First-principles data

1. Sn3Bi12S19Cl2 in Cm, close pair: r2SCAN+rVV10 shortest Cl···Cl pair distance d$_{min}$ 3.526 Å
2. Ni$_{2}$B$_{2}$ClF$_{9}$ in P1, #1, middle impurity pair: r2SCAN meta-GGA (remark: not the ground state) shortest Cl···Cl pair distance d$_{min}$ 3.864 Å